Simulation summary

MACE-MPA-0 (machine-learned potential) run on PbRhO3 [P63/mmc] (remark: without LO-TO splitting) finished: highest zone-center phonon = 580 cm⁻¹
HSE06+D3 run on RuO4 [C2/c] finished: volume = 16.4 Å³ per atom
mTASK run on BaAgAlF6 [P312] finished: onset of strong absorption (10 per μm) = 9.293 eV, reflectance at 589 nm = 2.297 %, refractive index at 589 nm = 1.357, extinction coefficient at 589 nm = 0.000, refractive index at 193 nm = 1.419, extinction coefficient at 193 nm = 0.005
DFT (LDA) run on CuGePS [R3m], +4.5% shear deformation between [0001] and [1-100] finished: density of states within about 0.2 eV of the Fermi level = 0.084 states/eV per atom
GFN1-xTB (tight binding) run on ordered Ga0.4Al0.6P0.2As0.8 [Imm2] finished: volume = 22.3 Å³ per atom
DFT (PBEsol) run on BaAg2GeS3Se [P21] finished: volume = 23.8 Å³ per atom
BEEF-vdW run on Sb2AlP2As [I4/mmm] finished: shear modulus (Hill average) = 47.61 GPa, Young's modulus (Hill average) = 117.2 GPa, elastic constant C11 = 141.9 GPa, elastic constant C12 = 65.44 GPa, elastic constant C13 = 13.17 GPa, elastic constant C33 = 185.4 GPa
DFT (r2SCAN) run on Ga6As5Sb [Pm] finished: onset of strong absorption (10 per μm) = 2.003 eV, reflectance at 589 nm = 39.90 %, refractive index at 589 nm = 4.327, extinction coefficient at 589 nm = 0.648, refractive index at 193 nm = 1.287, extinction coefficient at 193 nm = 2.680
PET-OMat-S (machine-learned potential) run on Ca2MnMoO6 [I4/m] (remark: without LO-TO splitting) finished: highest zone-center phonon = 700 cm⁻¹
hybrid DFT (HSE06) run on Ba3Ta2CrO9 [P-3m1], +2% uniaxial strain along [0001], other dimensions held finished: magnetic moment = 0.13 μB per atom
DFT (PBEsol) run on MgSbTe2Br [C2/m] finished: static dielectric constant = 25.8
DD-r2SCANH run on TlNbF8 [Amm2], on the lattice of ScNbF8 finished: computed band gap = 6.02 eV
DFT (PBEsol) run on CsTaF6 [R-3] (remark: doubtful) finished: lattice constant c = 17.32 Å
SevenNet-0 (machine-learned potential) run on VAs [I41md] finished: volume = 15.4 Å³ per atom
DFT (r2SCAN) run on V3Se4 [P-1], uniaxial [100] strain of +2.25%, laterally clamped finished: density of states within about 0.4 eV of the Fermi level = 0.466 states/eV per atom, largest spin moment on one atom = 2.034 μB
PET-OMat-S (machine-learned potential) run on HfVNi4 [Pmmn] (remark: without LO-TO splitting) finished: highest zone-center phonon = 281 cm⁻¹